First-principles data

clean TiN(100) surface, ordered monolayer of the carboxylic acid C8H8O2 (R-COOH → RCOO* + ½ H2, R = benzyl), 3.2 molecules per square nanometre, with 2 in the computational cell; optB88-vdW on rev-vdW-DF2 geometries (remark: not checked against measurements; noisy by about 0.05 eV); work function of the uncoated surface: 3.19 eV
a-InGaZnO4, reaction In-O + H2 → In-H + H-O of one molecule with one In-O bond, at one 2.18 Å bond picked as typical, with the attacked In bonded to 5 O, and the leaving O to 1 Ga, 1 Zn and 1 In at angles of 114° and 126° to the bond, with the molecule beside it, before it reacts; r2SCAN+rVV10 (remark: a learned potential made the glass); distance from the attacked In to the leaving O: 2.22 Å; distance from the attacked In to the molecule's attacking H: 2.14 Å; distance from the molecule's attacking H to the transferred H: 0.75 Å; distance from the leaving O to the transferred H: 2.21 Å